DFT results

Formula	System	Method	Remark	Standard Gibbs energy change at 25 °C [kJ/mol]
the aqueous conversion of [Al(C6H4O2)2(H2O)2]⁻ (octahedral, singlet, ligand bound by 4 phenolic O) to [Al(C6H4O2)(C6H5O2)(OH)]⁻ (tetrahedral, singlet, ligand bound by 3 phenolic O, protonated at phenolic O)	balanced by liquid water; ligand, in any protonation state: catecholate	PBE0-D3(BJ)/SMD//B3LYP-D4 with no outer waters	not checked against measurements	6.8
aqueous conversion of [Ce(C2H4NO2)2(H2O)5]⁺ (capped square antiprismatic, doublet, ligand bound by 2 amine N and 2 carboxyl O) to [Ce(C2H4NO2)2(H2O)6]⁺ (capped square antiprismatic, doublet, ligand bound by 1 amine N and 2 carboxyl O)	balanced by liquid water; ligand, in any protonation state: glycinate	ωB97M-V/SMD//B3LYP-D4 with 12 explicit outer waters and a learned potential's vibrations	not checked against measurements; unsure by about 10 kJ/mol	23.0
aqueous conversion of [WO2(C4H3O6)(OH)(H2O)]²⁻ (octahedral, singlet, ligand bound by 1 alcohol O and 1 carboxyl O, protonated at alcohol O) to [WO2(C4H3O6)(OH)]²⁻ (octahedral, singlet, ligand bound by 1 alcohol O and 2 carboxyl O, protonated at alcohol O)	balanced by liquid water; ligand, in any protonation state: L-tartrate	ωB97M-V/SMD//B3LYP-D4 with 12 explicit outer waters and a learned potential's vibrations	not checked against measurements; unsure by about 10 kJ/mol	11.0
aqueous conversion of [Hf(C6H5O7)(OH)3]²⁻ (distorted octahedral, singlet, ligand bound by 1 alcohol OH and 2 carboxyl O, protonated at coordinated alcohol O) to [Hf(C6H5O7)(OH)3(H2O)]²⁻ (octahedral, singlet, ligand bound by 1 alcohol O and 1 carboxyl O, protonated at carboxyl O)	balanced by liquid water; ligand, in any protonation state: citrate	PBE0-D3(BJ)/SMD//B3LYP-D4 with no outer waters	not checked against measurements	28.0
aqueous conversion of [LaF3(OH)(H2O)3]⁻ (distorted capped trigonal prismatic, singlet) to [LaF3(OH)(H2O)]⁻ (trigonal bipyramidal, singlet)	balanced with H2O(l)	r2SCAN-D4/SMD//B3LYP-D4 with no outer waters	not checked against measurements	-5.6
reaction [SnCl2(OH)3(H2O)]⁻ (octahedral, singlet) → [SnCl2(OH)3]⁻ (trigonal bipyramidal, singlet) in water	balanced with H2O(l)	PBE0-D3(BJ)/SMD//B3LYP-D4 with no outer waters	not checked against measurements	-6.0
aqueous conversion of [Fe(C2H8N2)2(H2O)2]³⁺ (octahedral, doublet, ligand bound by 4 amine N) to [Fe(C2H9N2)2(OH)2(H2O)2]³⁺ (octahedral, sextet, ligand bound by 2 amine N, protonated at amine N ×2)	balanced by liquid water; ligand, in any protonation state: ethylenediamine	ωB97M-V/SMD//B3LYP-D4 with no outer waters	not checked against measurements	-6.9
the aqueous conversion of [Ba(H2O)9]²⁺ (capped square antiprismatic, singlet) to [Ba(H2O)8]²⁺ (square antiprismatic, singlet)	balanced by liquid water	r2SCAN-D4/SMD//B3LYP-D4 with no outer waters	not checked against measurements	-2.4
the aqueous conversion of [VO2(C2H4O2)(H2O)3]⁺ (distorted octahedral, singlet, ligand bound by 1 carboxyl O, protonated at carboxyl O) to [VO2(C2H4O2)(H2O)2]⁺ (trigonal bipyramidal, singlet, ligand bound by 1 carboxyl O, protonated at carboxyl O)	balanced by liquid water; ligand, in any protonation state: acetate	ωB97M-V/SMD//B3LYP-D4 with no outer waters	not checked against measurements	5.4
the aqueous conversion of [Co(C3H6NO2)(H2O)4]⁺ (octahedral, quartet, ligand bound by 1 amine N and 1 carboxyl O) to [Co(C3H6NO2)(H2O)3]⁺ (trigonal bipyramidal, quartet, ligand bound by 1 amine N and 1 carboxyl O)	balanced by liquid water; ligand, in any protonation state: β-alaninate	PBE0-D3(BJ)/SMD//B3LYP-D4 with no outer waters	not checked against measurements	11.7
the aqueous conversion of [Hf(NH3)(OH)4(H2O)] (distorted octahedral, singlet) to [Hf(NH3)(OH)4] (trigonal bipyramidal, singlet)	balanced by liquid water	PBE0-D3(BJ)/SMD//B3LYP-D4 with no outer waters	not checked against measurements	5.9
aqueous conversion of [InCl2(OH)(H2O)3] (octahedral, singlet) to [InCl2(OH)(H2O)] (tetrahedral, singlet)	balanced with H2O(l)	PBE0-D3(BJ)/SMD//B3LYP-D4 with no outer waters	not checked against measurements	-3.4
aqueous conversion of [Cd(C3H4N2)(OH)(H2O)4]⁺ (octahedral, singlet, ligand bound by 1 ring N, protonated at ring N) to [Cd(C3H4N2)(OH)(H2O)2]⁺ (tetrahedral, singlet, ligand bound by 1 ring N, protonated at ring N)	balanced by liquid water; ligand, in any protonation state: imidazole	r2SCAN-D4/SMD//B3LYP-D4 with no outer waters	not checked against measurements	6.6
aqueous conversion of [Co(C2H7NO)(H2O)4]³⁺ (octahedral, singlet, ligand bound by 1 alcohol OH and 1 amine N, protonated at coordinated alcohol O) to [Co(C2H7NO)(H2O)5]³⁺ (octahedral, quintet, ligand bound by 1 alcohol O, protonated at amine N)	balanced by liquid water; ligand, in any protonation state: ethanolamine	ωB97M-V/SMD//B3LYP-D4 with no outer waters	not checked against measurements	22.3
aqueous conversion of [Co(NH3)5(H2O)]²⁺ (octahedral, quartet) to [Co(NH3)5(H2O)]²⁺ (octahedral, doublet)	-	LC-ωPBE-D3(BJ)/SMD//B3LYP-D4 with no outer waters	not checked against measurements	19.1
the aqueous conversion of [Fe(C2H3O2)(H2O)5]²⁺ (octahedral, sextet, ligand bound by 1 carboxyl O) to [Fe(C2H4O2)(OH)(H2O)4]²⁺ (octahedral, sextet, ligand bound by 1 carboxyl O, protonated at carboxyl O)	balanced by liquid water; ligand, in any protonation state: acetate	LC-ωPBE-D3(BJ)/SMD//B3LYP-D4 with no outer waters	not checked against measurements	-0.7
aqueous conversion of [RuF4(H2O)2]⁻ (octahedral, doublet) to [RuF4]⁻ (square planar, quartet)	balanced with H2O(l)	PBE0-D3(BJ)/SMD//B3LYP-D4 with no outer waters	not checked against measurements	0.5
the aqueous conversion of [Pb(C2H3O2)(H2O)3]⁺ (roughly square pyramidal, singlet, ligand bound by 2 carboxyl O) to [Pb(C2H3O2)(H2O)2]⁺ (pyramidal, with the ion at the apex, singlet, ligand bound by 2 carboxyl O)	balanced by liquid water; ligand, in any protonation state: acetate	LC-ωPBE-D3(BJ)/SMD//B3LYP-D4 with no outer waters	not checked against measurements	-1.3
aqueous conversion of [Fe(C2H3N3)(H2O)5]³⁺ (octahedral, sextet, ligand bound by 1 ring N, protonated at ring N) to [Fe(C2H4N3)(OH)(H2O)4]³⁺ (octahedral, sextet, ligand bound by 1 ring N, protonated at ring N ×2)	balanced by liquid water; ligand, in any protonation state: 1,2,4-triazole	r2SCAN-D4/SMD//B3LYP-D4 with no outer waters	not checked against measurements	5.2
aqueous conversion of [RuF3(OH)(H2O)2] (octahedral, triplet) to [RuF3(OH)(H2O)2] (octahedral, singlet)	-	r2SCAN-D4/SMD//B3LYP-D4 with no outer waters	not checked against measurements	88.6
aqueous conversion of [Fe(NH3)3(OH)(H2O)]⁺ (trigonal bipyramidal, quintet) to [Fe(NH3)3(OH)]⁺ (tetrahedral, quintet)	balanced with H2O(l)	ωB97M-V/SMD//B3LYP-D4 with no outer waters	not checked against measurements	2.6
the aqueous conversion of [Cu(CH3S)(H2O)4]⁺ (square pyramidal, doublet, ligand bound by 1 thiol S) to [Cu(CH3S)(H2O)3]⁺ (tetrahedral, doublet, ligand bound by 1 thiol S)	balanced by liquid water; ligand, in any protonation state: methanethiolate	r2SCAN-D4/SMD//B3LYP-D4 with no outer waters	not checked against measurements	-1.1
aqueous conversion of [Sr(C2H4NO2)(H2O)7]⁺ (dodecahedral, singlet, ligand bound by 1 carboxyl O) to [Sr(C2H4NO2)(H2O)5]⁺ (pentagonal bipyramidal, singlet, ligand bound by 1 amine N and 1 carboxyl O)	balanced by liquid water; ligand, in any protonation state: glycinate	PBE0-D3(BJ)/SMD//B3LYP-D4 with no outer waters	not checked against measurements	3.7
aqueous conversion of [Zn(NH3)2(OH)(H2O)2]⁺ (trigonal bipyramidal, singlet) to [Zn(NH3)2(OH)(H2O)]⁺ (tetrahedral, singlet)	balanced with H2O(l)	r2SCAN-D4/SMD//B3LYP-D4 with no outer waters	not checked against measurements	-4.5
aqueous conversion of [Cu(C2H2N3)(H2O)] (linear, singlet, ligand bound by 1 ring N) to [Cu(C2H3N3)(OH)] (linear, singlet, ligand bound by 1 ring N, protonated at ring N)	balanced by liquid water; ligand, in any protonation state: 1,2,3-triazole	r2SCAN-D4/SMD//B3LYP-D4 with no outer waters	not checked against measurements	-3.0
aqueous conversion of [PbF(H2O)3]⁺ (distorted seesaw, singlet) to [PbF(H2O)2]⁺ (trigonal pyramidal, singlet)	balanced with H2O(l)	PBE0-D3(BJ)/SMD//B3LYP-D4 with no outer waters	not checked against measurements	-0.8
the aqueous conversion of [Ti(C5H7O2)(OH)(H2O)3]²⁺ (octahedral, singlet, ligand bound by 2 carbonyl O) to [TiO(C5H8O2)(H2O)3]²⁺ (octahedral, singlet, ligand bound by 2 carbonyl O, protonated at C)	balanced by liquid water; ligand, in any protonation state: acetylacetonate	PBE0-D3(BJ)/SMD//B3LYP-D4 with no outer waters	not checked against measurements	24.7
aqueous conversion of [Zn(H3SiO4)2(H2O)3] (trigonal bipyramidal, singlet, ligand bound by 2 O, protonated at O ×6) to [Zn(H3SiO4)2(H2O)2] (tetrahedral, singlet, ligand bound by 2 O, protonated at O ×6)	balanced by liquid water; ligand, in any protonation state: silicate	LC-ωPBE-D3(BJ)/SMD//B3LYP-D4 with no outer waters	not checked against measurements	-5.8
aqueous conversion of [MoO2(C3H3O4)2(H2O)] (distorted octahedral, singlet, ligand bound by 3 carboxyl O, protonated at carboxyl O ×2) to [MoO2(C3H3O4)2] (octahedral, singlet, ligand bound by 4 carboxyl O, protonated at carboxyl O ×2)	balanced by liquid water; ligand, in any protonation state: malonate	ωB97M-V/SMD//B3LYP-D4 with no outer waters	not checked against measurements	-4.8
aqueous conversion of [In(NH2OH)2(H2O)4]³⁺ (octahedral, singlet, ligand bound by 2 O on N, protonated at amine N ×2) to [In(NH2OH)2(H2O)5]³⁺ (capped octahedral, singlet, ligand bound by 2 O on N, protonated at amine N ×2)	balanced by liquid water; ligand, in any protonation state: hydroxylamine	r2SCAN-D4/SMD//B3LYP-D4 with no outer waters	not checked against measurements	11.7
aqueous conversion of [RuF2(OH)2(H2O)2] (octahedral, triplet) to [RuF2(OH)2(H2O)2] (octahedral, singlet)	-	PBE0-D3(BJ)/SMD//B3LYP-D4 with no outer waters	not checked against measurements	50.9
aqueous conversion of [In(HCO3)(OH)(H2O)4]⁺ (octahedral, singlet, ligand bound by 1 O, protonated at O) to [In(CO3)(H2O)4]⁺ (octahedral, singlet, ligand bound by 2 O)	balanced by liquid water; ligand, in any protonation state: carbonate	PBE0-D3(BJ)/SMD//B3LYP-D4 with no outer waters	not checked against measurements	18.3